Simulation summary

crystal; symmetry; case; functional; remark; result
Cd4PbSTe4; R3m; fixed Cd4HgSTe4 cell; BLYP+D3(BJ); -; calculated smallest valence-to-conduction band gap at the same k-point 0.932 eV
spinel MgTi2O4; -; biaxial ε_∥ = +3%, (110) plane; r2SCAN meta-GGA; -; "electronic DOS in a window of about ±0.4 eV centered on the Fermi energy 0.630 states/eV per atom; total energy per atom referenced to zero strain 16.17 meV per atom; average in-plane stress (tensile positive) 7.941 GPa"
manganese disilicide (MnSi2); P4/mmm; -; PBEsol+DMFT; -; "largest persistent d-electron local moment in the paramagnet 0.461 μ_B; largest unscreened (instantaneous) d-shell local moment 1.818 μ_B; quasiparticle mass renormalisation 1.498"
ZrRuRhGa intermetallic; F-43m; -; SevenNet-l3i5 (machine-learned potential); -; incompressibility 201 GPa
InGaSSe2; R3m; -; PET-OMat-S+D3(BJ) (machine-learned potential); -; E_f -0.61 eV/atom
TiSi4C5; I-4; -; PET-OMAD-S (machine-learned potential); -; E_f -0.15 eV/atom
MoV2S4Se2; P-3m1; -; r2SCAN+rVV10; doubtful; "G_Hill 27.28 GPa; polycrystalline Young's modulus (Hill) 67.46 GPa; C11 130.7 GPa; C12 34.58 GPa; C13 18.72 GPa; C33 41.80 GPa"
D022 TaPd3; I4/mmm; biaxial ε_∥ = +3%, (001) plane; EAM (force field); -; lowest q = 0 optical phonon frequency ν_opt (minus sign if imaginary) 95.02 cm⁻¹
AuGa intermetallic; P63/mmc; fixed AuSn cell; r2SCAN meta-GGA; -; "electronic DOS in a window of about ±0.2 eV centered on the Fermi energy 0.571 states/eV per atom; Fermi-surface average of v_F 7.206 10⁵ m/s; isotropically averaged Drude plasma energy 6.504 eV; bare in-plane plasma frequency ω_p,ab 6.767 eV; c-axis Drude plasma frequency 5.944 eV; bulk resistivity × MFP, directional mean 10.53 10⁻¹⁶ Ω m²"
ZrRhCuSn; F-43m; -; DFT (PBEsol); -; cell volume per atom 16.4 Å3/atom
lead cadmium tin sulfide Pb2CdSn2S5; R-3m; (0001) in-plane biaxial strain of +1.5%, no out-of-plane cell relaxation; r2SCAN+rVV10; -; "total energy per atom referenced to zero strain 4.808 meV per atom; average in-plane stress (tensile positive) 2.063 GPa"
calcium magnesium oxide (CaMgO2); P3121; -; r2SCAN meta-GGA; -; "mass density 2.890 g/cc; average nearest-neighbor distance ⟨d_NN⟩ 2.025 Å; a 5.480 Å; lattice parameter c 6.388 Å; ⟨d⟩ from the Ca site to its 4 NNs 2.309 Å"